First-principles data

| Crystal | Space group | Theory | Result |
|---|---|---|---|
| Fe₄S₃ | P1̄ | r2SCAN+rVV10 | largest atomic magnetic moment 2.97 Bohr magnetons; net magnetization 0.00 T; energy by which FM order is favored over the best competing order -80 meV per magnetic atom |
| Fe7Ta3O18 | P312 | r2SCAN meta-GGA | formation energy with respect to competing phases 76 meV atom⁻¹ |
| Ca₂NiAg | Pnma | r2SCAN meta-GGA | formation energy -0.2 eV per atom |
| AlPO₄(111) surface | Fd3̄m | r2SCAN meta-GGA | E_surf 1.1 J/m2 |